First-principles data

Crystal, Case, Method, Remark, ¹⁷O quadrupolar coupling constant C_Q [MHz], EFG asymmetry parameter η
a-InGaZnO4 cooled at a rate of 270 × 10¹² K/s, "O atom (bonded to 2 Ga; 3.09 Å from the defect) at an O vacancy (charge +2; the missing O was bonded to 2 In and 1 Zn; nearest metals Zn at 2.0 Å, In at 2.0 Å, In at 2.6 Å, Ga at 3.1 Å and Ga at 3.2 Å)", r2SCAN meta-GGA, such values missed their lab check; a learned potential made the glass, 4.88, 0.74